Calculated properties

r²SCAN run on Y₂RuGe₂ in C2/m finished: B0 = 104 GPa
r2SCAN+U run on Ba4YCo3O12 in Cm finished: shear modulus G = 50.1 GPa, E = 132 GPa, Poisson's ratio = 0.32, D_calc = 6.17 g/cc, B = 119 GPa, universal anisotropic index = 0.85